orthorhombic SrZnO2 (strontium zinc oxide) (space group Pnma) by G0W0@r2SCAN (with r2SCAN's spin-orbit coupling added) → calculated ΔEg (direct minus fundamental, SOC-corrected G0W0) 0.00 eV